Simulation summary

- single gas-phase pair of neutral S and As atoms, lowest electronic state found, relative to the separate atoms: scalar-relativistic ωB97M-V (remark: not checked against measurements) interaction energy at a separation of 0.5 Å 1053.0 eV, interaction energy at a separation of 0.6 Å 581.3 eV, interaction energy at a separation of 0.7 Å 335.4 eV, interaction energy at a separation of 0.8 Å 206.9 eV, interaction energy at a separation of 0.9 Å 133.7 eV, interaction energy at a separation of 1 Å 87.97 eV
- a-HfO₂ between two TiN(001) contacts, O atom (bonded to 3 Hf at 2.01 to 2.27 Å; 1.7 Å from the defect's centre; 3.5 Å into the amorphous HfO2 from the electrode's outer plane) at an O vacancy (2.0 Å into the amorphous HfO2 from the electrode's outer plane) in a stack: r2SCAN ΔSCF (remark: atoms' shifts narrowly missed their lab check; one small model of the interface; the stack has a lower, rebuilt form; the oxide's binding energies are probably too high) BE(O 1s) from the Fermi level after calibration against a single measured line 531.38 eV
- bare (-111) surface of the monoclinic polymorph of ZrO₂, ordered monolayer of the phosphonic acid C12H27O3P (R-PO(OH)2 → RPO3H* + H*, R = dodecyl, H* on a surface anion), 4.51 molecules per nm², 2 per cell: r2SCAN+rVV10 on rev-vdW-DF2 geometries (remark: not checked against measurements; a proton has passed between the heads, so the equation gives their average form) average reaction energy per adsorbate (uncoated surface and gas as reference, negative = favourable) -3.68 eV
- bare Co(0001), reacted XeF2 (split into Xe (with no bond to the surface) and 2 × F (on Co)), coverage 1.19 per nm²: r2SCAN on r2SCAN+rVV10 geometries (remark: other products may be lower) Φ_(surface+adsorbate) 4.89 eV
- amorphous mixed oxide of indium, gallium and zinc in the atomic proportions 1:4:1, O atom (neighbours Ga at 1.82 Å (which has 3 O), Ga at 1.86 Å (5 O), In at 2.11 Å (6 O); 3.04 Å from the defect) at an O vacancy (charge +1; the missing O was bonded to 1 Ga and 2 Zn; nearest metals Ga at 1.8 Å, Zn at 2.0 Å, Zn at 2.3 Å, Ga at 3.2 Å and Ga at 3.5 Å): r2SCAN (remark: not checked against measurements; a learned potential made the glass; this form is never the stable one in HSE06) oxygen-17 isotropic hyperfine coupling (HFC) -45.2 MHz, ¹⁷O hyperfine coupling Axx (smallest-magnitude principal value) -38.4 MHz, principal ¹⁷O hyperfine coupling constant of intermediate magnitude -39.0 MHz, principal ¹⁷O HFCC (largest in magnitude) -58.1 MHz
- H-loss channel forming CF₃CO⁻ in DEA to gaseous CF₃CHO, parent molecule: trifluoroacetaldehyde: r2SCAN-D4//ωB97X-D3(BJ) (remark: not checked against measurements) thermochemical onset at 0 K 2.39 eV
- amorphous Si₃N₄ with surface densities of 4.3 NH₂ and 4.3 NH per nm², reaction RuO4 → RuO4* (in which the surface's Si-N bond parts), 1.16 nm² cell, gas at 10 Pa: transition-state theory on HSE06-D3(BJ)//r2SCAN+rVV10 (remark: r2SCAN+rVV10 missed its lab check on sticking probabilities; an electron probably moves on adsorption; an unconfirmed saddle; its edge-sharing tetrahedra may be unusually reactive; its electronic state is in doubt; one patch of a glass that a learned potential made; the slab has a lower form; with estimated vibrations) log10 of the net rate per site in s⁻¹ at 150 °C, ignoring competing reactions -7.9, log10 of the net rate per site in s⁻¹ at 250 °C, ignoring competing reactions -6.4, log10 of the net rate per site in s⁻¹ at 350 °C, ignoring competing reactions -5.4, log10 of the net rate per site in s⁻¹ at 450 °C, ignoring competing reactions -4.6
- gaseous As(OH), name: hydroxoarsenic: ωB97M-V without VV10//ωB97X-D3(BJ) (remark: not checked against measurements) isotropic static electronic polarizability 5.49 Å3
- the reaction OC(O)CFO* → CFC(O)O* + O* on Cu(111): harmonic transition-state theory on RPBE//rev-vdW-DF2 log10 k_fwd (s⁻¹) at 200 °C -19.1, log10 k_fwd (s⁻¹) at 300 °C -13.8, log10 k_fwd (s⁻¹) at 400 °C -10.0, lg(k_rev/s⁻¹) at 300 °C, site-normalised, unit coverages 7.8
- OH-terminated anatase TiO₂(001) (4.7 terminal OH nm⁻²), surface O atom (bonded to Ti, and to Si of the adsorbate; accepting an H bond from O; 0.1 Å above the adsorbate-free surface's top heavy atom) beside the adsorbed product of the step O-H* + SiMe3(NMe2) → O-SiMe3* + HNMe2, coverage 0.78 per nm²: r2SCAN on r2SCAN+rVV10 geometries (remark: the real surface's full reconstruction is left out; the product may have lower forms) ground-state q_Bader(O) -1.37 e, final-state Bader charge of O, including the core-hole charge -0.83 e
- m-HfO₂, vacancy on the O sublattice complexed with a F substitutional on O, on the O site with 3 Hf neighbours at a mean 2.08 Å and the O site with 3 Hf neighbours at a mean 2.08 Å, net spin 0 μB at charge +3 and 1 μB at charge +2: r2SCAN (remark: the pair isn't bound at some charges; such energies were too low in their lab check) vertical luminescence energy for conduction-band electron capture, initial defect charge +3 0.66 eV, vertical excitation energy from the defect level to the CBM, initial charge state +2 3.12 eV
- NH₂/OH/NH-terminated amorphous Si₂N₂O (1.7, 3.4 and 3.4 groups/nm², respectively), reaction N-H* + MoCl5 → N-MoCl4* + HCl at a full inhibitor layer of (dimethylamino)trimethylsilane (bound by SiMe3(NMe2) + H* → SiC3H9* + C2H7N; 2.5 per nm²), less one molecule per cell,, 1.18 nm² cell: r2SCAN+rVV10 (remark: one patch of a glass that a learned potential made; the slab has a lower form) d(Mo–N) of the reacting pair at the TS 2.08 angstrom, d(N–H) of the reacting pair at the TS 1.28 angstrom, d(Mo–Cl) of the reacting pair at the TS 3.88 angstrom, d(H–Cl) of the reacting pair at the TS 1.57 angstrom
- Si(100)-2×1 with both atoms of every dimer capped by a single H, reaction Si-H* + SiH2I2 → Si-SiH2I* + HI (ligand exchange on a hydrogen-ended surface), 1.18 nm² cell: transition-state theory on ωB97M-V//r2SCAN+rVV10 (remark: not checked against measurements) log₁₀ of the rate of crossing the barrier from the gas, per free site, in s⁻¹, at p = 1 Torr and T = 100 °C -15.5, log₁₀ of the rate of crossing the barrier from the gas, per free site, in s⁻¹, at p = 1 Torr and T = 200 °C -12.0, log₁₀ of the rate of crossing the barrier from the gas, per free site, in s⁻¹, at p = 1 Torr and T = 300 °C -9.7, log₁₀ of the rate of crossing the barrier from the gas, per free site, in s⁻¹, at p = 1 Torr and T = 400 °C -8.1, log₁₀ of the first-order rate constant for reaction from the adsorbed state, in s⁻¹, at 100 °C -9.2, log₁₀ of the first-order rate constant for reaction from the adsorbed state, in s⁻¹, at 200 °C -4.5
- Si₀.₅Ge₀.₅(001)-2×1 with Cl surface coverage, in-plane lattice constant fixed to that of Si (ε = −2.0%), reaction H2(g) + Cl* → H* + HCl(g) (exchange with a surface group; the two bonds swap partners) at a surface Si atom, 2.36 nm² cell: transition-state theory on rev-vdW-DF2//r2SCAN+rVV10 (remark: not checked against measurements; one random arrangement of the alloy) log₁₀ of the rate of crossing the barrier from the gas, per free site, in s⁻¹, at p = 1 Torr and T = 400 °C -9.9, log₁₀ of the rate of crossing the barrier from the gas, per free site, in s⁻¹, at p = 1 Torr and T = 600 °C -6.7, log₁₀ of the rate of crossing the barrier from the gas, per free site, in s⁻¹, at p = 1 Torr and T = 800 °C -4.6, log₁₀ of the rate of crossing the barrier from the gas, per free site, in s⁻¹, at p = 1 Torr and T = 1000 °C -3.2
- amorphous Ga-Zn oxide (Ga:Zn = 1:1), O atom (bonded to 2 Ga and 2 Zn; 2.91 Å from the defect) at interstitial H (charge -1; as a hydroxyl; nearest metals Zn at 2.3 Å, Ga at 2.3 Å, Ga at 2.5 Å, Ga at 3.2 Å and Zn at 3.3 Å): r2SCAN (remark: not checked against measurements; a learned potential made the glass; it may ionize in a larger cell; metals trap two of the electrons, and in HSE06 such forms are almost never as stable as charge +1; includes a lasting rearrangement of the glass; without the cell's charged background, about 0.2 eV higher per unit of positive charge; with the core hole its sign may differ) O 1s binding energy shift in the initial-state approximation, relative to the O mean in the pristine film 0.18 eV, O 1s BE shift (initial state only, same atom, defective minus pristine) -0.20 eV
- zinc-blende InP in F-43m, Au on In's site, net spin 2 μB at charge 0 and 1 μB at charge -1: r2SCAN (remark: the spin is unsure; from an extrapolated curve; such barriers missed their lab check, and real ones can be far lower) classical activation energy for electron capture at charge 0, from the CC diagram 0.72 eV, hole capture barrier Eb (classical, CCD, initial charge state q = -1) 0.17 eV